According to HSE06, VMo (110) in Pm-3m, no. 221 (12.9 Å thick film) has a density of states within about 0.2 eV of the Fermi energy of 0.684 states/eV per atom. At the r2SCAN level, ScTe4 (101) in P4/mcc, no. 124 (9.7 Å thick film) shows an average nearest-neighbor distance of 2.810 Å, a geometric slab thickness excluding atomic radii of 10.74 Å and a closest atom–atom distance of 2.731 Å. According to HISS, a (010)-oriented film of Mn5Fe (approximately 11 Å thick) has a calculated band gap of 0.00 eV. According to r2SCAN+rVV10, Co_Rh in Hf3Rh2PdGaAl2 in Cm, no. 8 (substitution level 1/6) has an energy of substitution of 1.21 eV. According to r2SCAN, the (11-20) surface of MgYPd4Sn2 in R-3m (6.9 Å film) has a calculated band gap of 0.00 eV. At the HSE06 level, Ru2Si (010) in Pnma, no. 62 (4.0 Å thick film) (remark: doubtful: it includes the strain energy of another functional's geometry) shows a surface formation energy of 2.47 J m⁻². According to r2SCAN, a nanosheet of Ta2MoS5Se has a length of lattice vector a of 5.751 Å, a cell length b of 9.949 Å and a thickness d from the bottommost to the topmost atom of 3.257 Å. According to r2SCAN-L, KNaPdS2 (010) in Cmc21, no. 36 (22.0 Å thick film) has an electron affinity (EA) of 3.23 eV. At the PBEsol+DMFT level, Cr12Ir3Rh in Fm-3, no. 202 shows a largest long-lived d-shell local moment in the paramagnetic state of 0.486 Bohr magnetons, a largest instantaneous d-shell magnetic moment of 2.066 Bohr magnetons and a quasi-particle mass in units of the bare band mass of 1.453. According to HSE06, Sc4GeBiTe2 in P2/m has a density of states within about 0.4 eV of the Fermi energy of 0.297 states/eV per atom, a G_Hill of 43.00 GPa, a polycrystalline Young's modulus (Hill) of 107.0 GPa, a Hill-averaged Poisson ratio of 0.243, a speed of sound (longitudinal, polycrystalline) of 4.588 km s⁻¹ and a vt (polycrystal) of 2.671 km s⁻¹. According to LDA, SrMg4Ga2 in Cmmm, no. 65 has a density of states within about 0.2 eV of the Fermi energy of 0.426 states/eV per atom. According to PBEsol, Zn5S3Se2 in C2 has an average volume per atom of 20.4 Å^3/atom.